With GGA-PBE, we obtain for monoclinic Co₁₀AgPd₃ (Pm, no. 6) a formation energy of 0.14 eV/atom.